| Crystal | Symmetry | Case | Method | Remark | Result |
|---|---|---|---|---|---|
| Si(100)(2×1) with two H atoms per dimer (one on each Si) | - | etch step (*Si)2(*SiH)Si• + CF4(g) → (*Si)2(*SiH)SiF + CF3(g) (the dangling bond taking F from CF4), computational cell spanning 1.18 nm² in the surface plane | RPBE//r2SCAN+rVV10 | r2SCAN+rVV10 missed its lab check on barriers; semilocal DFT tends to lower or remove radicals' barriers | activation energy from the adsorbed state 1.06 eV; barrier height relative to the separated reactants 1.18 eV; reverse barrier from the adsorbed products 1.43 eV; overall activation energy (maximum energy rise from any state to any later state, desorption included) 1.18 eV |
| Ta3N5 with an amorphous structure | - | reaction Ta-N + H2 → Ta-H + H-N of one molecule with one Ta-N bond, attack on Ta bonded to 6 N, cleaving one typical 2.18 Å bond to N that links 3 Ta, at 92° and 95° to that bond | r2SCAN on r2SCAN+rVV10 geometries | not checked against measurements; a learned potential made the glass; the search is unsure in glasses with a metal | encounter complex energy relative to the infinitely separated molecule and glass 1.51 eV |
| the intermediate in the aqueous cleavage of the Si-N bond of Si(NHSiH3)(OH)2-NHSiH3 (a cluster model of silicon nitride) by HF with H3PO4 | - | 3 further explicit waters, etchant at 1 mol/L, its parts already together, associative path; at this point: adduct | B3LYP-D4/C-PCM | - | Si-N bond distance (bond to the leaving group) 2.015 angstrom; silicon–fluorine distance in the new bond 1.705 angstrom; ∠(new bond, bond to LG) 175 degrees |
| sinoite (disilicon dinitride oxide) | - | Ni(Si), charge -1, spin 3/2, about C1 symmetry, nucleus: N with 2 Si at 1.68 Å and 1 Ni at 1.87 Å, 1.87 Å from the atom with the most spin | PBEsol on HSE06 geometries | - | ¹⁴N isotropic hyperfine coupling constant 9.49 MHz; ¹⁴N anisotropic hyperfine constant b (A∥ = a + 2b) 2.15 MHz; C_Q(¹⁴N) -1.45 MHz; spin-up minus spin-down electron count in the atom's Voronoi cell 0.228 electrons |
| corundum (alumina) | - | Si(Al)-C(Al) pair, charge +1, spin 1/2, about C3 symmetry, nucleus: O with 4 Al at 1.84 to 1.96 Å, 2.57 Å from the atom with the most spin, mean of 3 alike | r2SCAN on HSE06 geometries | - | ¹⁷O NQCC 2.40 MHz; spin-up minus spin-down electron count in the atom's Voronoi cell 0.018 electrons |
| the gas-phase protolysis W(CH3)6 + HI → W(CH3)5I + CH4 | - | - | ωB97X-D3(BJ) | - | ΔS_r(T = 298 K, P = 1 bar) -5.5 J/(mol K); ΣZPE(products) − ΣZPE(reactants) 12.8 kJ mol⁻¹ |
| ferroelectric t-PbZr0.5Ti0.5O3(001) (P4mm) between (001)-oriented copper plates with no voltage across them | - | 16 cation planes thick, ending in (Zr,Ti)O2 below and PbO above, ordered alloy, fcc Cu strained to fit the film, single domain, at the bottom electrode | PBEsol with a finer k-mesh on r2SCAN+rVV10 geometries | the same calculation in r2SCAN+rVV10 missed its lab check; an interface reacted; a band edge may be pinned at the Fermi level; includes any change in the interface's bonding | electron barrier with polarization pointing away from the electrode minus that with it pointing toward the electrode 1.01 eV |
| BHOC(CF3)(CHC(CF3)(O))/Rh(100) | - | - | optB88-vdW//rev-vdW-DF2 | the same calculation in rev-vdW-DF2 missed its lab check; some starts fell apart, so it may be short-lived | formation energy, gas references BH3, H2O, CH4, HF and H2 5.60 eV |
| amorphous InZnO_x (In/Zn = 1/2) | - | In atom (bonded to 4 O; to 5 O without the defect; 2.75 Å from the defect) at an O vacancy holding one H (charge +1; as H on metal; the missing O was bonded to 2 In and 2 Zn; nearest metals Zn at 1.9 Å, In at 2.3 Å, Zn at 2.6 Å, In at 2.7 Å and Zn at 3.1 Å) | r2SCAN | not checked against measurements; a learned potential made the glass; without the cell's charged background, about 0.2 eV higher per unit of positive charge; with the core hole its sign may differ | initial-state contribution to the In 1s binding energy shift from the average over In atoms in the defect-free film 0.30 eV; defect-induced initial-state shift in the In 1s binding energy of the same atom 0.16 eV |
| WSe2 (tungsten diselenide) | - | struck W lattice atom, 2H polytype (6 Se neighbours), 150-atom box at 0 K on the r2SCAN+rVV10 lattice, knock-on velocity parallel to [-0.32 1 -0.68 -0.47], 16° from head-on at a bonded neighbour, clearing the Se atom 2.4 Å ahead by 0.7 Å, single 29.7 eV knock-on run | r2SCAN | not checked against measurements | stored energy of the relaxed damage 8.56 eV |
| zinc-blende gallium arsenide | F-43m, #216 | Te(As)-Cu(Ga) pair, q = -1 | r2SCAN | such values missed their lab check, which had only other elements; one k-point can split like atoms by about 0.3 eV | Ga 2p ΔBE (initial state, defective minus perfect crystal, 3-atom average at 3.3 Å from the defect center) -0.04 eV; Ga 2p ΔBE (initial state, defective minus perfect crystal, 5-atom average at 4.1 Å from the defect center) -0.35 eV; Ga 2p ΔBE (initial state, defective minus perfect crystal, 3-atom average at 4.9 Å from the defect center) -0.39 eV |
| a-Si3N4 whose surface holds 4.3 F and 4.3 NH per nm² | - | reacted O3 (split into O (on N) and O2 (on Si)), adsorbate coverage of 0.86 per nm² | r2SCAN on r2SCAN+rVV10 geometries | one small patch, and a learned potential made the glass; the surface is metastable, as it has a lower form; other products may be lower | adsorption-induced vacuum level shift ΔE_vac (relative to the surface without adsorbate) 0.86 eV |
| amorphous HfO2/amorphous InGaZnO4 heterostructure | - | O atom (bonded to 2 Zn at 1.87 to 2.12 Å, 1 Ga at 1.90 Å and 1 In at 2.29 Å; 4.5 Å from the defect's centre; 1.4 Å into the amorphous InGaZnO4 from the interface) at an O vacancy (charge +2; 2.4 Å into the amorphous InGaZnO4 from the interface) in a stack | PBEsol ΔSCF on HSE06 geometries | atoms' shifts narrowly missed their lab check; one small model of the interface; includes a wider rearrangement of the stack; atoms move off their sites | defect-induced shift in the O 1s binding energy of the same atom 0.76 eV; initial-state O 1s binding energy shift relative to the same atom in the defect-free structure 0.87 eV; final-state component of the O 1s CLS vs. the same atom in the defect-free cell -0.11 eV |
| gas-phase protolytic ligand exchange between HfF4 and (CH3)2NNH2 forming Hf(CH3N(CH3)NH)F3 and HF | - | - | collision-limit rate theory on PW6B95-D3(BJ)//ωB97X-D3(BJ) | the same calculation in ωB97M-V missed its lab check on rates; no saddle was found, and the real rate may be far lower | log10 of an upper bound on the high-pressure-limit rate coefficient in cm³ molecule⁻¹ s⁻¹ at 100 °C -17.3; log10 of an upper bound on the high-pressure-limit rate coefficient in cm³ molecule⁻¹ s⁻¹ at 200 °C -15.8; log10 of an upper bound on the high-pressure-limit rate coefficient in cm³ molecule⁻¹ s⁻¹ at 300 °C -14.8; log10 of an upper bound on the high-pressure-limit rate coefficient in cm³ molecule⁻¹ s⁻¹ at 400 °C -14.1 |
| bare (0001)-oriented cobalt surface | - | Ge atom (bonded to 4 Co of the surface) of reacted GeCl4 (split into Ge (on Co) and 4 × Cl (on Co)), adsorbate coverage of 1.19 per nm² | PBEsol ΔSCF on r2SCAN+rVV10 geometries | its lab check passed, but had no case like this; a 3p hole stands in for the 3d one; other products may be lower | BE(Ge 3d5/2) relative to the Fermi edge with single-line experimental calibration 28.67 eV |
| rutile germanium dioxide | P42/mnm, #136 | V(O), N↑ − N↓ equivalent to 0 μB at q = +2 and 1 μB at q = +1 | HISS | one charge is never the lowest (negative U); such values missed their lab check | Franck–Condon shift d_FC in charge state +2, from the geometry of charge state +1 1.57 eV; Huang–Rhys factor for lattice relaxation after the charge-state change +1 → +2, evaluated in charge state +2 34; effective phonon energy at charge +2, +2/+1 configuration coordinate 41 meV; effective phonon energy at charge +1, +2/+1 configuration coordinate 46 meV; emission FWHM at 0 K for hole capture in charge state +1 0.68 eV |
| amorphous In-Ga oxide (In:Ga = 1:5) | - | Ga atom (bonded to 5 O at 1.92 to 1.96 Å), defect-free, quenched sample 7 | LAK on r2SCAN geometries | such values missed their lab check; a learned potential made the glass | ⁷¹Ga QCC (C_Q) 18.8 MHz |
| Mo (molybdenum) | Im-3m, #229 | interstitial-substitutional C-P pair (P on the Mo site), 108-atom host supercell, defects separated by 2.76 Å, no host atom adjacent to both, 5 molybdenum atoms next to the carbon | RPBE on rescaled r2SCAN geometries | not checked against measurements; the interaction reaches far, so further shells and periodic images may matter | E_b (positive if bound) -0.476 eV |
| F-covered α-cristobalite SiO2(101), 4.9 F per nm² | - | ligand transfer F* + SiBr(CH3)3 → Br* + SiF(CH3)3, which hands Br to a top Si atom (originally bonded to 3 O and 1 F), simulation cell with a 1.63 nm² cross-section parallel to the surface | r2SCAN+rVV10 | - | r(Br–Si) for the newly formed bond, product 2.17 angstrom |
| amorphous SiO2 with one OH group to six Si (modelled as Si36O75H6) | - | reaction Si-OH + H2S → Si-SH + H2O of one molecule with one Si-OH bond, at one 1.62 Å bond picked as typical, with the attacked Si bonded to 4 O, and the leaving O to 1 H and 1 Si at an angle of 114° to the bond | r2SCAN on r2SCAN+rVV10 geometries | barely checked against measurements; the glass is a bond-switching model; probably about 0.2 eV too low, to judge by coupled cluster on molecules; the highest of 2 saddles | E(TS) − E(free molecule) − E(empty glass) 1.74 eV; barrier to reaction from the molecule's energetically most favourable state beside the bond 1.93 eV |
| diffusion of Zn along the (11-21)[1-100] symmetric tilt GB in hcp Ru | - | - | RPBE | the same calculation in r2SCAN missed its lab check | segregation energy from the energetically most favorable site in bulk ruthenium (negative if exothermic) -0.55 eV |
| C grain-boundary diffusion in fcc Cu along the Σ5 (310)[001] symmetric tilt boundary | - | - | RPBE | the same calculation in r2SCAN missed its lab check | substitutional carbon energy relative to the most stable carbon state there 0.81 eV; energy of the C interstitial relative to the lowest-energy C configuration there 0.00 eV |
| A-lanthanum oxide | - | Sc(La), charge -1, spin 1/2, about Cs symmetry, nucleus: La with 7 O at 2.36 to 2.84 Å, 5.34 Å from the atom with the most spin | PBEsol on HSE06 geometries | hardly checked against measurements for such a metal; the cell is far too small for this state; the orbital term is left out, and may be large; the isotropic part lacks core polarization | ¹³⁹La isotropic hyperfine coupling constant -3.00 MHz; axial component T of the ¹³⁹La A-tensor (A∥ = a_iso + 2T) 3.94 MHz |
| 2H-tungsten disulfide | P63/mmc, #194 | H(i)-V(W) pair, 2H polytype, at the measured lattice, charge -1, Cs symmetry, local vibrational mode: the highest of 3, mainly a stretch of S-H | HSE06 | the ground state's spin is unsure | ν_harm 2605 1/cm |